DFT results

Ra₃Mo₂O₉ (space group R-3c, No. 167) / DFT (r2SCAN) / total magnetic moment per atom: 0.00 μB/atom